Calculated properties

r²SCAN gives the H-doped (101̄3)[12̄10] symmetric tilt grain boundary in hcp Ru (solute coverage 1.5 atoms/nm²) (remark: this method missed its lab check) a most negative segregation energy among the sites, from the most stable site in bulk Ru (negative = attractive) of -0.24 eV.